Simulation summary

hexagonal NiFe(11-20) surface in P-6m2, 8.8 Å film / vdW-DF-cx / net spin moment: 1.73 μB per atom
tetragonal Li2CrF6(100) surface in P4_2/mnm, 4.6 Å film / PBE+U / net spin moment: 0.22 μB per atom
CrOCl, nanosheet / RPBE+U / net spin moment: 1.00 μB per atom
MnPtSeS3, nanosheet / HSEsol / net spin moment: 0.50 μB per atom
CaCu5-type LaNi5 / PBE / net spin moment: 0.24 μB per atom
L10 CoPt(110) surface in P4/mmm, 5.7 Å film / r²SCAN / net spin moment: 1.30 μB per atom
rhombohedral TiGaO3 in R3c / AM05 / net spin moment: 0.20 μB per atom
RuNi, (100) film, about 8 Å thick ({111} on the underlying cubic axes), with Co for the outermost Ni / LDA (remark: doubtful) / net spin moment: 0.36 μB per atom
cubic NdB6 in Pm-3m / PBEsol / net spin moment: 0.49 μB per atom
tetragonal Mn2FeNi(110) surface in P4/mmm, 4.0 Å film / r²SCAN / net spin moment: 2.86 μB per atom
trigonal CoPdNi(11-20) surface in P3m1, 6.5 Å film / vdW-DF2 / net spin moment: 0.96 μB per atom
rhombohedral FePd(11-20) surface in R-3m, 4.0 Å film / PBE / net spin moment: 1.70 μB per atom
monoclinic Fe3Co2Pt in P2/m / PBE / net spin moment: 2.06 μB per atom
Co in Fm-3m, (001) surface, 8.7 Å film / rev-vdW-DF2 / net spin moment: 1.67 μB per atom
trigonal SnTaVS6 in P312, nanosheet, 1 layer / LDA / net spin moment: 0.11 μB per atom
monoclinic RuCo5(100) surface in C2/m, 12.2 Å film / PBEsol (remark: doubtful) / net spin moment: 1.39 μB per atom